Calculated properties

Crystal & Symmetry & System & Functional & Remark & Surface formation energy [J/m²] \\
\hline
Ta2CN & #187 & (11-20) face, 5.9 Å film & r2SCAN+SOC & doubtful: it includes the strain energy of another functional's geometry & 2.99 \\